Computed values

MGGAC gives a substitutional Ni impurity at the Au site in Au2Ag7 (space group P-31m, trigonal) (with 25% nickel) a density of states within about 0.4 eV of the Fermi level of 0.346 states/eV per atom.